Calculated properties

Compound  Case  Functional  Remark  Result
Ru(0001), with a quarter layer of O in hcp hollows (2×2)  bis(cyclopentadienyl)ruthenium adsorbed, 1.01 nm² cell, gas at 10 Pa  transition-state theory on r2SCAN+rVV10  not checked against measurements  log10(equilibrium coverage) of the molecularly adsorbed species at 250 °C, as a fraction of sites and with reactions neglected -2.4
clean (100)-oriented TiN surface  pentanenitrile adsorbed, 10 Pa gas pressure, 1.16 nm² cell  transition-state theory on r2SCAN+rVV10  not checked against measurements  log10(equilibrium coverage) of the molecularly adsorbed species at 250 °C, as a fraction of sites and with reactions neglected -3.9
bare W(110)  MoF6 adsorbed on a full inhibitor layer of aniline (bound by aniline → C6H6N* + ½ H2; 2.0 per nm²), 1.48 nm² cell, gas at 10 Pa  transition-state theory on r2SCAN+rVV10  not checked against measurements; with estimated vibrations  log10(equilibrium coverage) of the molecularly adsorbed species at 400 °C, as a fraction of sites and with reactions neglected 0.0
bare Mo(110)  TaCl5 adsorbed on a full inhibitor layer of butanethiol (bound by BuSH → C4H9S* + ½ H2; 5.9 per nm²), 1.54 nm² cell, gas at 10 Pa  transition-state theory on optB88-vdW//r2SCAN+rVV10  not checked against measurements; with estimated vibrations  log10(equilibrium coverage) of the molecularly adsorbed species at 400 °C, as a fraction of sites and with reactions neglected -7.5